Formula; Symmetry; Case; Method; Remark; E_vac − E_CBM [eV]
HfNF(100); No. 31; film 8.3 angstroms in thickness; HSEsol; -; 2.1
ordered Cd0.2Zn0.8Te(100); No. 119; film 6.6 angstroms in thickness; DFT-PBE; -; 3.6
ordered MoS1.5Se0.5; No. 12; 2D slab, 3 layers thick; DFT (r2SCAN); doubtful; 4.1
RbBr; -; film with its surfaces parallel to the (001) planes, approx. thickness 10 Å, Cs instead of the outermost Rb; DFT-PBEsol; -; 1.2
GeSi2; C2/m; (001) surface, 19.2 Å film, hydrogen-capped; vdW-DF-cx; -; 3.7
Cs2NiF6(110); No. 225; film 9.4 angstroms in thickness; DFT-PBEsol; -; 6.0
GaAl3N4; Cm; (010) surface, 7.9 Å film; AM05; -; 3.2
ordered GaAs0.5Sb0.5; -; film with its surfaces parallel to the (11-20) planes, ~8 Å thick ({110} of the parent cubic lattice); DFT-PBEsol; -; 4.0